First-principles data

Within r2SCAN+rVV10, GaN(0001) with F:Ga(top) = 3:4 after 1.9 HF per nm² have adsorbed (1.05 nm² supercell) (remark: a rebuilt layer, which a real surface needn't reach; the polar slab has an unscreened field) is found to have a valence-band maximum (VBM) of the upper half-slab on the absolute vacuum scale of -7.63 eV and a vacuum-referenced CBM projected on the upper half of the slab of -5.10 eV. a rearranged form of fluorinated α-Al2O3(1-102), with terminal F and bridging F, after adsorbing 1.6 HF per nm² (1.22 nm² supercell) was studied in r2SCAN+rVV10 (remark: a rebuilt layer, which a real surface needn't reach), where its valence-band maximum (VBM) of the upper half-slab on the absolute vacuum scale equals -8.84 eV and its vacuum-referenced CBM projected on the upper half of the slab equals -2.61 eV.